Q: What does hybrid DFT (HSE06) give for Gd3YO6 in R-3?
A: The computed direct gap E_g^dir is 5.52 eV and the computed band gap including spin-orbit coupling is 5.51 eV.